{"formula": "Mg2MnO6W", "sg": "P21/c, no. 14", "case": "ferromagnetic order", "xc": "PBEsol+U", "magnetization M [Bohr magnetons per atom]": 0.5}